DFT results

When Ba2NBr in R-3m is calculated with PBE+D3(BJ), the volume is 29 Å³ per atom.